AlPS2Se2 (P-4), neutral P vacancy, 24-atom cell by PBE+D3 (remark: doubtful) → net μ_spin per cell 0.462 μ_B, largest atomic spin magnetic moment 0.093 μ_B
ordered MoS1.5Se0.5 (P3m1), neutral interstitial molybdenum, 24-atom simulation cell by optB88-vdW (remark: doubtful: the moment doesn't fit the electron count, so bands are partly filled on this k-mesh) → net μ_spin per cell 0.684 μ_B, largest atomic spin magnetic moment 0.274 μ_B